Simulation summary

An In atom (with a share of the trapped electrons; neighbours O at 2.16, 2.18, 2.21, 2.32 and 2.43 Å; nearest metal In at 2.83 Å; 2.75 Å from the defect) at interstitial H (charge -1; as a hydroxyl; nearest metals In at 2.5 Å, In at 2.6 Å, In at 2.8 Å, In at 2.8 Å and In at 3.0 Å) in amorphous In2O3 was studied in LAK on r²SCAN geometries (remark: such values missed their lab check, which had only other elements; a learned potential made the glass; it may ionize in a larger cell; metals trap two of the electrons, and in HSE06 such forms are almost never as stable as charge +1; includes a lasting rearrangement of the glass), where its quadrupole coupling C_Q of ¹¹⁵In equals -140 MHz and its field-gradient asymmetry η equals 0.85.
Si–O bond hydrolysis of SiH3-OH in water (model with 3 extra explicit waters, reacting associatively in pure water) was studied in PBE0-D3(BJ)/SMD//B3LYP-D4 (remark: this method missed its lab check), where its Gibbs energy of the reactant complex relative to the separated reactants (25 °C) equals 7.2 kJ/mol, its Gibbs energy of the intermediate relative to the separated reactants (adduct, 25 °C) equals 85.6 kJ/mol and its Gibbs energy of the product complex relative to the separated reactants (25 °C) equals 7.1 kJ/mol.
Within harmonic transition-state theory on r²SCAN+rVV10//rev-vdW-DF2, the surface reaction Al(CH3)Cl2* → AlCl2* + CH3* on θ-phase CuAl2(101) (Al/Cu termination) (remark: the same calculation in rev-vdW-DF2 missed its lab check on barriers) is found to have a log10 of the forward rate constant in s⁻¹ (200 °C) of 6.2, a log10 of the forward rate constant in s⁻¹ (300 °C) of 7.3, a log10 of the forward rate constant in s⁻¹ (400 °C) of 8.0, a log10 of the backward rate constant in s⁻¹ (300 °C, per site at unit coverages) of 8.4 and a log10 of the reaction probability per collision from the gas (300 °C) of 0.0.
An In atom (bonded to 5 O; to 6 O without the defect; 2.74 Å from the defect) at an O vacancy (charge 0; the missing O was bonded to 2 In, 1 Ga and 1 Zn; nearest metals Zn at 1.5 Å, Ga at 1.7 Å, In at 2.2 Å, In at 2.7 Å and In at 3.2 Å) in amorphous oxide with a metal composition of In:Ga:Zn = 3:2:1 was studied in r2SCAN (remark: such values missed their lab check, which had only other elements; a learned potential made the glass; the sign means little, as η is near 1), where its quadrupole coupling C_Q of ¹¹⁵In equals 190 MHz and its field-gradient asymmetry η equals 0.94.
Within HSE06 on r²SCAN geometries, a Ga atom (with a share of the trapped electrons; neighbours O at 1.91, 1.91 and 1.93 Å; nearest metal Zn at 2.42 Å; 1.98 Å from the defect) at an O vacancy holding one H (charge -1; as H on metal; the missing O was bonded to 1 In, 1 Ga and 2 Zn; nearest metals Ga at 2.0 Å, Zn at 2.1 Å, Zn at 2.1 Å, In at 2.5 Å and Ga at 3.3 Å) in amorphous oxide with a metal composition of In:Ga:Zn = 3:1:2 (remark: such values missed their lab check; a learned potential made the glass; it may ionize in a larger cell; metals trap two of the electrons, and in HSE06 such forms are almost never as stable as charge +1; the sign means little, as η is near 1) is found to have a quadrupole coupling C_Q of ⁷¹Ga of -18.1 MHz and a field-gradient asymmetry η of 0.85.
the SiH(OH)2-GeH3 + ClO⁻ reaction in aqueous solution (Si–Ge bond oxidation, SiGe cluster model) (with 3 extra water molecules treated explicitly, 1 mol L⁻¹ etchant, oxidation via a multistep mechanism) was studied in r²SCAN-D4/SMD//B3LYP-D4 (remark: this method missed its lab check), where its Gibbs energy of the reactant complex relative to the separated reactants (25 °C) equals 4.3 kJ/mol, its Gibbs energy of the first transition state relative to the separated reactants (Si-O forms, 25 °C) equals 29.7 kJ/mol, its Gibbs energy of the intermediate relative to the separated reactants (adduct, 25 °C) equals 15.1 kJ/mol, its Gibbs energy of the second transition state relative to the separated reactants (Ge-O forms, Si-Ge breaks and O-Cl breaks, 25 °C) equals 9.6 kJ/mol and its Gibbs energy of the product complex relative to the separated reactants (25 °C) equals -439.4 kJ/mol.
F trapped at a vacancy of N in V2N (P-31m) (the lowest of the inequivalent N sites, F next to 6 V, including the vacancy's formation, F taken from HF with release of H2, removed N referred to the pure element) was studied in RPBE on rescaled r²SCAN geometries (remark: not checked against measurements), where its solution energy (without zero-point energy) equals 4.55 eV and its solution energy (with zero-point energy from r2SCAN) equals 4.50 eV.
Within HSE06, Fe on Ga's site next to Zr on Ga's site in beta-Ga2O3 (C2/m) (in its lowest form at each charge) (remark: not checked against measurements) is found to have a relaxation volume (charge 0) of 12.9 Å³.
Ge on Al's site next to Zn on Al's site in alpha-Al2O3 (R-3c) (charge -1, spin 1/2, about C3 symmetry, nucleus: Al with 6 O at 1.83 to 1.99 Å, 2.82 Å from the atom with the most spin, mean of 3 alike) was studied in PBEsol on HSE06 geometries (remark: this charge is never the stable one; the isotropic part lacks core polarization), where its isotropic ²⁷Al hyperfine coupling a equals -3.30 MHz and its axial ²⁷Al hyperfine coupling b (A∥ = a + 2b) equals 0.45 MHz.
Within PBEsol on HSE06 geometries, C on O's site next to La on Zr's site in monoclinic ZrO2 (P21/c) (charge 0, spin 1/2, on the O site with 4 Zr at a mean 2.21 Å, about C1 symmetry, nucleus: Zr with 6 O at 2.03 to 2.22 Å and 1 C at 2.54 Å, 2.54 Å from the atom with the most spin) (remark: the isotropic part is numerically unsure by about 3 MHz; the isotropic part lacks core polarization) is found to have an isotropic ⁹¹Zr hyperfine coupling a of -42.9 MHz.
the reaction Ru(CH3)Cp(CO)2* → Ru(CH2)Cp(CO)2* + H* on Ru(0001) precovered with 7.5 CO per nm² (1.59 nm² surface supercell) was studied in harmonic transition-state theory on RPBE//rev-vdW-DF2 (remark: may be too fast, as any rise to the separated fragments isn't counted; the reactant is unbound in this method, so this means little), where its log10 of the forward rate constant in s⁻¹ (200 °C) equals 8.7, its log10 of the forward rate constant in s⁻¹ (300 °C) equals 9.4 and its log10 of the forward rate constant in s⁻¹ (400 °C) equals 9.8.
Within LAK ΔSCF on r²SCAN geometries, an O atom (neighbours Zn at 1.94 Å (which has 4 O), Zn at 2.03 Å (5 O), In at 2.11 Å (5 O), Zn at 2.11 Å (3 O); 2.76 Å from the defect) at interstitial H (charge -1; as H on metal; nearest metals Zn at 1.6 Å, Zn at 1.9 Å, In at 2.2 Å, Zn at 3.0 Å and In at 3.4 Å) in amorphous In-Zn mixed oxide with a molar In-to-Zn ratio of 1:2 (remark: not checked against measurements; a learned potential made the glass; usually not the lowest form at this charge; without the cell's charged background, about 0.2 eV higher per unit of positive charge) is found to have a core-level O 1s binding-energy shift (relative to its element's mean in the defect-free film) of 0.11 eV.
HCl-mediated Hf–O bond scission in the HfO2 model cluster HfF3-OHf(OH)3 in water (3 extra explicit H2O, [preassociated etchant] = 1 M, via initial coordination of the entering group to the metal) was studied in PBE0-D3(BJ)/SMD//B3LYP-D4 (remark: this method missed its lab check; the change with temperature is unreliable; the metal has fewer neighbors than in many solids, so may react far more easily than its film; the metal may hold too few waters; ωB97M-V's barriers on metals are below measured ones; forms with a further bridge, which can be much lower, were left out), where its log10 of the Eyring rate per bond in s⁻¹ (80 °C, 1 mol/L of preassociated etchant) equals 4.2.
The Ag_{Ti} defect in ordered PbZr0.5Ti0.5O3 (#160) was studied in HSE06, where its highest stable charge equals 1 e and its lowest stable charge equals -3 e.
A vanadium substitutional on Si in zinc-blende SiC (3C polytype, charge -1, spin 1, about Td symmetry, nucleus: Si with 4 C at 1.85 to 1.90 Å, 3.09 Å from the atom with the most spin, mean of 12 alike) was studied in DD-PBE0 on HSE06 geometries (remark: the isotropic part lacks core polarization), where its isotropic ²⁹Si hyperfine coupling a equals -16.3 MHz and its axial ²⁹Si hyperfine coupling b (A∥ = a + 2b) equals -0.82 MHz.
Within rev-vdW-DF2, the reaction Pt(CH3)3(Cp)* → Pt(CH3)2(Cp)* + CH3* on Si-terminated PtSi(011) (axes b < a < c) precovered with 2.5 H per nm² (1.58 nm² surface supercell) (remark: this method missed its lab check on clean surfaces' barriers; only an estimate, as no saddle converged; it binds differently on the clean surface) is found to have an energy of the transition state less that on the clean surface, both relative to the gas of 0.16 eV.
An O atom (bonded to 1 In and 3 Zn; 2.96 Å from the defect) at interstitial H (charge -1; as H on metal; nearest metals Zn at 1.6 Å, Zn at 1.9 Å, In at 2.2 Å, Zn at 3.0 Å and Zn at 3.1 Å) in amorphous In-Zn mixed oxide with a molar In-to-Zn ratio of 1:3 was studied in r2SCAN (remark: such values missed their lab check; a learned potential made the glass; usually not the lowest form at this charge), where its quadrupole coupling C_Q of ¹⁷O equals -4.00 MHz and its field-gradient asymmetry η equals 0.52.
Within r2SCAN, an O atom (bonded to 1 In and 2 Ga; 3.53 Å from the defect) at an O vacancy holding one H (charge +1; as H on metal; the missing O was bonded to 1 In and 2 Ga; nearest metals Ga at 1.8 Å, Ga at 1.9 Å, In at 2.1 Å, Ga at 3.0 Å and Ga at 3.3 Å) in amorphous In-Ga mixed oxide with a molar In-to-Ga ratio of 1:2 (remark: not checked against measurements; a learned potential made the glass; without the cell's charged background, about 0.2 eV higher per unit of positive charge; with the core hole its sign may differ) is found to have an initial-state O 1s binding-energy shift (relative to its element's mean in the defect-free film) of 0.43 eV and an initial-state O 1s binding-energy shift (relative to the same atom without the defect) of 0.11 eV.
A Ga atom (bonded to 3 O at 1.77 to 1.80 Å and 1 S at 2.28 Å; bonded to the added S; 1.0 Å into the amorphous InGaZnO4 from the interface) at an O vacancy with added S (charge +2; 1.6 Å into the amorphous InGaZnO4 from the interface) in a stack of amorphous Al2O3 on amorphous InGaZnO4 was studied in PBEsol ΔSCF on HSE06 geometries (remark: atoms' shifts narrowly missed their lab check; one small model of the interface), where its core-level Ga 2p binding-energy shift (relative to the mean line inside the amorphous InGaZnO4 without the defect) equals 0.19 eV, its initial-state part of the Ga 2p shift (relative to the mean line inside the amorphous InGaZnO4 without the defect) equals 0.32 eV and its final-state (screening) part of the Ga 2p shift (relative to the mean line inside the amorphous InGaZnO4 without the defect) equals -0.13 eV.
In_P near the pseudomorphic In0.5Ga0.5As/InP(001) heterointerface (8.1 Å into the InP from interface 1, site bonded to 4 In) was studied in HSE06 (remark: one site in one model; one charge is only metastable; not converged with the cell's size; this method missed its lab check), where its transition level above valence band of In0.5Ga0.5As (+2/+1) equals -0.22 eV, its transition level below conduction band of In0.5Ga0.5As (+2/+1) equals 0.73 eV, its transition level above valence band of InP (+2/+1) equals 0.24 eV and its transition level below conduction band of InP (+2/+1) equals 1.08 eV.
The reaction Ca* + F* + HI(g) → CaI* + HF(g) at a top Ca atom (originally bonded to 7 F) on CaF2(111) (surface unit cell of 1.52 nm²) was studied in HSE06-D3(BJ)//r²SCAN+rVV10 (remark: not checked against measurements), where its reaction energy of the ligand's uptake equals -0.46 eV.
An O atom (neighbours Zn at 1.97 Å (which has 4 O), In at 2.14 Å (5 O), Zn at 2.20 Å (4 O), In at 2.29 Å (6 O)) in amorphous oxide with a metal composition of In:Ga:Zn = 2:1:3 (defect-free, melt-quenched sample 4, broadened by 1 eV, energy scale aligned to the experimental peak of ZnO) was studied in LAK with a full core hole on r²SCAN geometries (remark: not checked against measurements; a learned potential made the glass), where its peak cross-section of the O K-edge absorption (1st of 4 peaks) equals 0.72 Mb, its peak cross-section of the O K-edge absorption (2nd of 4 peaks) equals 0.71 Mb, its peak cross-section of the O K-edge absorption (3rd of 4 peaks) equals 0.86 Mb and its peak cross-section of the O K-edge absorption (4th of 4 peaks) equals 0.81 Mb.
an interstitial nickel impurity in amorphous hydrogenated silicon-rich nitride (SiN:H, 13% H) (in charge state +1, EF = (E_VBM + E_CBM)/2, averaged over the most favourable site per cell) was studied in PBEsol on r²SCAN geometries (remark: not checked against measurements; the glass is a bond-switching model; the glass settled further in some cells), where its solution energy (against bulk Ni) equals 1.42 eV and its solution energy (against a free Ni atom) equals -4.04 eV.
An O atom (bonded to 1 Ga and 3 Zn; 3.29 Å from the defect) at interstitial H (charge -1; as H on metal; nearest metals Zn at 1.7 Å, Zn at 1.8 Å, Zn at 2.7 Å, Zn at 3.0 Å and Zn at 3.3 Å) in amorphous Ga-Zn mixed oxide with a molar Ga-to-Zn ratio of 1:2 was studied in LAK on r²SCAN geometries (remark: such values missed their lab check; a learned potential made the glass; usually not the lowest form at this charge; includes a lasting rearrangement of the glass), where its quadrupole coupling C_Q of ¹⁷O equals 1.88 MHz.